Simulation summary

| compound | case | theory | remark | decadic logarithm of the uptake rate ratio r(Mo(110))/r(SiO2) at 250 °C |
|---|---|---|---|---|
| bare Mo(110) surface relative to amorphous SiO2 with 4.1 OH nm⁻² | initial uptake of Mo(CO)6 after the inhibitor pivalic acid (100 Pa; a full layer wherever it stays), precursor partial pressure 10 Pa | transition-state theory on optB88-vdW//r2SCAN+rVV10 (no better than guessing on published processes) | r2SCAN+rVV10 missed its lab check on sticking probabilities; first steps on ideal surfaces, not a film's selectivity; one patch of a glass that a learned potential made; the slab has a lower form; this approach missed its lab check on selectivity; uptake on Mo(110) is rough | -11.2 |